First-principles data

Sr2Sb2O7 (Imma), (100) surface
functional: r²SCAN+rVV10
remark: may be polar
surface formation energy: 1.66 J/m2